Calculations on orthorhombic Dy<sub>3</sub>Tl<sub>5</sub> (Cmcm) with r²SCAN yield an elastic constant (C11) of 95.7 GPa, an elastic constant (C12) of 55.7 GPa, an elastic constant (C13) of 43.6 GPa, an elastic constant (C22) of 93.5 GPa, an elastic constant (C23) of 37.4 GPa and an elastic constant (C33) of 99.0 GPa.
Calculations on orthorhombic Sr<sub>3</sub>Pt<sub>4</sub>Ge<sub>4</sub> (Immm) with r²SCAN yield a formation energy of -0.90 eV/atom.
Calculations on hexagonal Zr<sub>5</sub>PtSb<sub>3</sub> (P6<sub>3</sub>/mcm) with r²SCAN yield a mean Bader basin volume (Zr) of 16.0 Å³, a mean Bader basin volume (Pt) of 23.4 Å³ and a mean Bader basin volume (Sb) of 29.4 Å³.
Calculations on RbAsF6 (R-3m) with r²SCAN yield an energy above hull of 14 meV/atom, a cohesive energy of 3.75 eV/atom and a density of 3.60 g/cm³.
Calculations on trigonal Sc<sub>3</sub>Au<sub>2</sub>In (P-3m1) with r²SCAN yield a unscreened plasma energy of free electrons of 2.91 eV, a least unscreened plasma energy over polarisations of 2.50 eV, a lowest plasmon of 12.06 eV, a sunlight absorbed by an opaque piece of 47 %, a daylight through a 10 nm film of 31 % and a width of hyperbolic range of 0.00 eV.
With r²SCAN, we obtain for Sc2FeZnC (P4/mmm) (remark: metallic, and in good metals electrons carry most of the heat) a bulk over shear modulus of 1.46, a longitudinal sound speed of 6.68 km/s, a transverse sound speed of 3.99 km/s, a mean sound speed of 4.42 km/s, a Debye temperature of 530 K and a minimum lattice thermal conductivity of 1.3 W/(m K).
With r²SCAN, we obtain for hexagonal Y<sub>2</sub>Co<sub>3</sub>Si (P6<sub>3</sub>/mmc) a unscreened plasma energy of free electrons of 2.46 eV, a least unscreened plasma energy over polarisations of 2.14 eV, a lowest plasmon of 15.63 eV, a plasmonic quality −ε1/ε2 at 633 nm of 0.04, a sunlight absorbed by an opaque piece of 43 % and a daylight through a 10 nm film of 21 %.
With r²SCAN, we obtain for the 119Sn Mössbauer spectrum of Mn3Rh4Sn (I4/mmm) an isomer shift against CaSnO3 or SnO2 (Sn) of 1.30 mm/s, a quadrupole splitting (Sn) of -0.09 mm/s, a field gradient Vzz (Sn) of 1.14 ×10²¹ V/m² and a field gradient's asymmetry (Sn) of 0.00.